First-principles data

H impurity at the Σ5 (310)[001] symmetric tilt grain boundary in face-centered cubic Al, one solute atom per 1.01 nm²
functional: RPBE
remark: the same calculation in r2SCAN missed its lab check
segregation energy from an interstitial site in bulk Al (negative if bound) (most stable site): -0.28 eV